When Li2Hg2PSb (R3m) (-1.5% uniaxial strain along [1-100]) is calculated with PET-MAD-S 1.6 (machine-learned potential), the E$_{strained}$ − E$_{unstrained}$ is 0.693 meV atom⁻¹ and the longitudinal stress in uniaxial tension (+) or compression (−) is -0.731 GPa. We ran r²SCAN-L on hexagonal InScSe$_2$ (P6$_3$/mmc) (+2% biaxial strain in the (0001) plane, other dimensions held) and found that its E$_{strained}$ − E$_{unstrained}$ is 5.583 meV atom⁻¹ and its direction-averaged in-plane stress σ$_{ip}$ (positive for tension) is 2.051 GPa. When B1 cadmium sulphide (+1.5% uniaxial strain along [001]) is calculated with mBEEF, the E$_{strained}$ − E$_{unstrained}$ is 0.906 meV atom⁻¹ and the longitudinal stress in uniaxial tension (+) or compression (−) is 1.189 GPa. When Cd3Zn3S2Te4 (Cm) (+1% biaxial strain in the (001) plane) is calculated with PBEsol, the E$_{strained}$ − E$_{unstrained}$ is 1.554 meV atom⁻¹ and the direction-averaged in-plane stress σ$_{ip}$ (positive for tension) is 0.888 GPa. When Cs3RbLi2P2 (Pm) (+3% uniaxial strain along [100]) is calculated with PET-OMAD-S (machine-learned potential), the E$_{strained}$ − E$_{unstrained}$ is 1.170 meV atom⁻¹ and the longitudinal stress in uniaxial tension (+) or compression (−) is 0.358 GPa. We ran PBEsol on BaAg2GeSSe3 (P1) (+2% uniaxial strain along [100], other dimensions held) and found that its E$_{strained}$ − E$_{unstrained}$ is 1.922 meV atom⁻¹ and its longitudinal stress in uniaxial tension (+) or compression (−) is 1.187 GPa. When trigonal ordered Ba$_{0.5}$Sr$_{0.5}$AgP (P$\bar{3}$m1) (-3.6% biaxial strain in the (0001) plane, other dimensions held) is calculated with r2SCAN, the E$_{strained}$ − E$_{unstrained}$ is 38.47 meV atom⁻¹ and the direction-averaged in-plane stress σ$_{ip}$ (positive for tension) is -7.558 GPa. When CuAu-ordered copper aluminium diselenide (-0.8% uniaxial strain along [110]) is calculated with r²SCAN+D3(BJ), the E$_{strained}$ − E$_{unstrained}$ is 0.161 meV atom⁻¹ and the longitudinal stress in uniaxial tension (+) or compression (−) is -0.308 GPa. We ran r2SCAN on Sc2GaN3 (P-3m1) (+1% biaxial strain in the (0001) plane) and found that its E$_{strained}$ − E$_{unstrained}$ is 3.255 meV atom⁻¹ and its direction-averaged in-plane stress σ$_{ip}$ (positive for tension) is 5.003 GPa. When hcp Al (P63/mmc) (-1.6% uniaxial strain along [0001]) is calculated with vdW-DF3-opt1 (remark: doubtful), the E$_{strained}$ − E$_{unstrained}$ is 1.114 meV atom⁻¹. When kesterite Ag$_2$SnTe$_4$Zn (+0.75% biaxial strain in the (001) plane) is calculated with PBEsol, the E$_{strained}$ − E$_{unstrained}$ is 0.488 meV atom⁻¹ and the direction-averaged in-plane stress σ$_{ip}$ (positive for tension) is 0.336 GPa. When rhombohedral Pb$_3$S$_4$Sr (R$\bar{3}$m) (-0.5% uniaxial strain along [1-100]) is calculated with PET-OMAD-S (machine-learned potential), the E$_{strained}$ − E$_{unstrained}$ is 0.098 meV atom⁻¹ and the longitudinal stress in uniaxial tension (+) or compression (−) is -0.246 GPa.